With r2SCAN+D4, we obtain for TaNbO5 (space group P-1, No. 2) an energy of formation of -3.03 eV/atom.
With DFT (PBEsol), we obtain for KCo2As2 (space group I4/mmm) an energy of formation of -0.41 eV/atom.